compound, system, functional, remark, result
elementary step cyclo[C(CH)CHCHCHCH]* + O* -> cyclo[C(C)CHCHCHCH]* + OH* on the Rh(100) surface, -, harmonic transition-state theory on optB88-vdW//rev-vdW-DF2, the same calculation in rev-vdW-DF2 missed its lab check on barriers, "log10 of the forward rate coefficient in s⁻¹ per surface site at 200 °C, for unit coverages of the reactants 1.7; log10 of the forward rate coefficient in s⁻¹ per surface site at 300 °C, for unit coverages of the reactants 3.6; log10 of the forward rate coefficient in s⁻¹ per surface site at 400 °C, for unit coverages of the reactants 5.0; lg(k_rev/s⁻¹) at 300 °C, site-normalised, unit coverages 3.4"
Ir(acac)(CO)2* → Ir(acac)(CO)* + CO* on Ir(111) with 3.7 NH nm⁻² preadsorbed, "1.61 nm² cell, acac: acetylacetonate", harmonic transition-state theory on optB88-vdW//rev-vdW-DF2, "the same calculation in rev-vdW-DF2 missed its lab check on clean surfaces' barriers; the layer has a lower arrangement that the search missed; the search may have missed a lower arrangement of the layer; may be too fast, as any rise to the separated fragments isn't counted", base-10 logarithm of the forward reaction rate constant in s⁻¹ at 200 °C 6.2; base-10 logarithm of the forward reaction rate constant in s⁻¹ at 300 °C 7.4; base-10 logarithm of the forward reaction rate constant in s⁻¹ at 400 °C 8.3; log10 of the unblocked reaction probability per gas-surface encounter at 300 °C (no blocking by the layer) 0.0
HCHO* → CH2* + O* on Ru(0001) precovered with 1.3 hfac nm⁻², "1.59 nm² cell, hfac: hexafluoroacetylacetonate", harmonic transition-state theory on optB88-vdW//rev-vdW-DF2, the same calculation in rev-vdW-DF2 missed its lab check on clean surfaces' barriers, "base-10 logarithm of the forward reaction rate constant in s⁻¹ at 200 °C 4.0; base-10 logarithm of the forward reaction rate constant in s⁻¹ at 300 °C 5.6; base-10 logarithm of the forward reaction rate constant in s⁻¹ at 400 °C 6.8; lg(k_rev/s⁻¹) at 300 °C, site-normalised, unit coverages -5.3"
the reaction Al(acac)I* → AlI* + acac* on Al/Cu-terminated η2-CuAl(001) (axes b < c < a), acac: acetylacetonate, harmonic transition-state theory on rev-vdW-DF2, this method missed its lab check on barriers, "base-10 logarithm of the forward reaction rate constant in s⁻¹ at 200 °C -2.4; base-10 logarithm of the forward reaction rate constant in s⁻¹ at 300 °C 0.7; base-10 logarithm of the forward reaction rate constant in s⁻¹ at 400 °C 2.9; lg(k_rev/s⁻¹) at 300 °C, site-normalised, unit coverages 7.0"
reaction Co(tmeda)Cl* → Co(tmeda)* + Cl* on Co/Si-terminated CoSi2(110), tmeda: tetramethylethylenediamine, harmonic transition-state theory on r²SCAN+rVV10//rev-vdW-DF2, "the same calculation in rev-vdW-DF2 missed its lab check on barriers; only an estimate, as no saddle converged", "base-10 logarithm of the forward reaction rate constant in s⁻¹ at 200 °C 13.0; base-10 logarithm of the forward reaction rate constant in s⁻¹ at 300 °C 13.1; base-10 logarithm of the forward reaction rate constant in s⁻¹ at 400 °C 13.1; lg(k_rev/s⁻¹) at 300 °C, site-normalised, unit coverages 6.9"
SiH3N(CH3)2* dissociation to SiH2N(CH3)2* + H* on the (110) face of Si-terminated Mo3Si carrying 3.0 CO per nm², 1.35 nm² cell, harmonic transition-state theory on r²SCAN+rVV10//rev-vdW-DF2, "the same calculation in rev-vdW-DF2 missed its lab check on clean surfaces' barriers; may be too fast, as any rise to the separated fragments isn't counted", base-10 logarithm of the forward reaction rate constant in s⁻¹ at 200 °C 12.0; base-10 logarithm of the forward reaction rate constant in s⁻¹ at 300 °C 12.3; base-10 logarithm of the forward reaction rate constant in s⁻¹ at 400 °C 12.4; log10 of the unblocked reaction probability per gas-surface encounter at 300 °C (no blocking by the layer) 0.0
H2O* + Cl* → HCl* + OH* step on the (110) surface of RuAl with mixed Al/Ru termination, -, harmonic transition-state theory on rev-vdW-DF2, this method missed its lab check on barriers, "log10 of the forward rate coefficient in s⁻¹ per surface site at 200 °C, for unit coverages of the reactants 3.7; log10 of the forward rate coefficient in s⁻¹ per surface site at 300 °C, for unit coverages of the reactants 5.2; log10 of the forward rate coefficient in s⁻¹ per surface site at 400 °C, for unit coverages of the reactants 6.3; lg(k_rev/s⁻¹) at 300 °C, site-normalised, unit coverages 10.8"
the reaction SiHCl3* → SiCl3* + H* on Si-terminated MnP-type RhSi(011) (axes b < a < c) precovered with 3.8 CH2CHCH2 per nm², 1.58 nm² cell, harmonic transition-state theory on RPBE//rev-vdW-DF2, "the layer has a lower arrangement that the search missed; the layer rearranges into a higher form than its reference, and a lower one may exist; may be too fast, as any rise to the separated fragments isn't counted; further bonds break past the saddle", base-10 logarithm of the forward reaction rate constant in s⁻¹ at 200 °C 6.4; base-10 logarithm of the forward reaction rate constant in s⁻¹ at 300 °C 7.3; base-10 logarithm of the forward reaction rate constant in s⁻¹ at 400 °C 8.0
"chlorine abstraction by AlI3* from ZrCpCl3*, yielding ZrCpCl2* + AlClI3*, on the Al termination of D0_23-ZrAl3(110)", -, harmonic transition-state theory on optB88-vdW//rev-vdW-DF2, the same calculation in rev-vdW-DF2 missed its lab check on barriers; the saddle has no imaginary mode on a rigid slab; the saddle is mainly another motion than the bond's breaking; further bonds break past the saddle, "log10 of the forward rate coefficient in s⁻¹ per surface site at 200 °C, for unit coverages of the reactants 7.8; log10 of the forward rate coefficient in s⁻¹ per surface site at 300 °C, for unit coverages of the reactants 8.5; log10 of the forward rate coefficient in s⁻¹ per surface site at 400 °C, for unit coverages of the reactants 9.0; lg(k_rev/s⁻¹) at 300 °C, site-normalised, unit coverages 12.6"
surface reaction SiCl3I_ads → SiCl2I_ads + Cl_ads on C54-type TiSi2(131) terminated by both Si and Ti atoms (axis convention a < b < c), -, harmonic transition-state theory on rev-vdW-DF2, this method missed its lab check on barriers; an adsorbate has partly split; it probably has a faster way to split; further bonds break past the saddle, base-10 logarithm of the forward reaction rate constant in s⁻¹ at 200 °C 10.8; base-10 logarithm of the forward reaction rate constant in s⁻¹ at 300 °C 11.1; base-10 logarithm of the forward reaction rate constant in s⁻¹ at 400 °C 11.3
Ni(C2H5)Cl(a) → Ni(C2H4)Cl(a) + H(a) on the Al-terminated (100) face of NiAl, -, harmonic transition-state theory on r²SCAN+rVV10//rev-vdW-DF2, "the same calculation in rev-vdW-DF2 missed its lab check on barriers; the barrier may be too low, as DFT didn't follow the whole path", "base-10 logarithm of the forward reaction rate constant in s⁻¹ at 200 °C 11.2; base-10 logarithm of the forward reaction rate constant in s⁻¹ at 300 °C 11.5; base-10 logarithm of the forward reaction rate constant in s⁻¹ at 400 °C 11.7; lg(k_rev/s⁻¹) at 300 °C, site-normalised, unit coverages 7.8"
reaction Sc(N(CH3)2)3* + H* → Sc(N(CH3)2)2* + HN(CH3)2* on Sc/Si-terminated ScSi(010) (axes c < a < b), -, harmonic transition-state theory on rev-vdW-DF2, "this method missed its lab check on barriers; the saddle is only one stage's, and another may be higher; DFT didn't follow the whole path", "log10 of the forward rate coefficient in s⁻¹ per surface site at 200 °C, for unit coverages of the reactants -7.6; log10 of the forward rate coefficient in s⁻¹ per surface site at 300 °C, for unit coverages of the reactants -4.0; log10 of the forward rate coefficient in s⁻¹ per surface site at 400 °C, for unit coverages of the reactants -1.6; lg(k_rev/s⁻¹) at 300 °C, site-normalised, unit coverages 7.0"